Computed values

1. 4H-SiC:In (P63mc, [In] = 3.0×10²¹ cm⁻³, 6.25% of C sites), periodic neutral impurity centers of 3m symmetry, hexagonal site with a first shell of 4 Si, pristine r2SCAN lattice vectors, non-SOC calculation: r2SCAN (remark: not checked against measurements; another form is close in energy, and other methods may prefer it) calculated mean energy of the second-lowest impurity band in the gap (above the valence band edge) 1.70 eV, calculated bottom of the second-lowest impurity band in the gap (above the valence band edge) 1.28 eV, calculated top of the second-lowest impurity band in the gap (above the valence band edge) 2.01 eV, filling of the second-lowest impurity band in the gap 100 %, share on In of the second-lowest impurity band in the gap 32 %, share on In's neighbors of the second-lowest impurity band in the gap 25 %
2. InGaZnO4:Se (R3m, 6.25% substitution on the O site, [Se] = 3.1×10²¹ cm⁻³), crystal with Ga and Zn in separate layers, periodic array of neutral dopants, site beside 1 Ga and 3 Zn, at the undoped r2SCAN lattice, site symmetry 3m, no spin-orbit coupling: r2SCAN (remark: not checked against measurements; another form is close in energy, and other methods may prefer it; the valence band edge is ill-defined) calculated mean energy of the second-lowest impurity band in the gap (above the valence band edge) 0.48 eV, calculated bottom of the second-lowest impurity band in the gap (above the valence band edge) 0.22 eV, calculated top of the second-lowest impurity band in the gap (above the valence band edge) 0.69 eV, filling of the second-lowest impurity band in the gap 100 %, share on Se of the second-lowest impurity band in the gap 33 %, share on Se's neighbors of the second-lowest impurity band in the gap 26 %
3. C2/m β-Ga2O3 with 2.78% Se-for-O substitution (1.6×10²¹ dopants per cm³), periodic array of neutral dopants, site beside 3 Ga (1 of them tetrahedral), at the undoped r2SCAN lattice, no spin-orbit coupling: LAK on r2SCAN geometries (remark: not checked against measurements) calculated mean energy of the second-lowest impurity band in the gap (above the valence band edge) 0.78 eV, calculated bottom of the second-lowest impurity band in the gap (above the valence band edge) 0.61 eV, calculated top of the second-lowest impurity band in the gap (above the valence band edge) 0.89 eV, filling of the second-lowest impurity band in the gap 100 %, share on Se of the second-lowest impurity band in the gap 36 %, share on Se's neighbors of the second-lowest impurity band in the gap 8 %
4. cubic SiC (3C, F-43m) with 6.25% of the carbon atoms replaced by tin (3.0×10²¹ cm⁻³), periodic charge-neutral doping, pristine r2SCAN lattice constants, SOC not included: r2SCAN (remark: not checked against measurements; the doped cell is a semimetal; the valence band edge is ill-defined) calculated mean energy of the second-lowest impurity band in the gap (above the valence band edge) 0.80 eV, calculated bottom of the second-lowest impurity band in the gap (above the valence band edge) 0.46 eV, calculated top of the second-lowest impurity band in the gap (above the valence band edge) 1.20 eV, filling of the second-lowest impurity band in the gap 100 %, share on Sn of the second-lowest impurity band in the gap 33 %, share on Sn's neighbors of the second-lowest impurity band in the gap 20 %